Calculated properties

CuIn2 [Fm-3m] by LDA → mean density of states in a window of roughly ±0.2 eV centred on E_F 0.322 states/eV per atom, mean Fermi velocity ⟨v_F⟩ 12.95 10⁵ m/s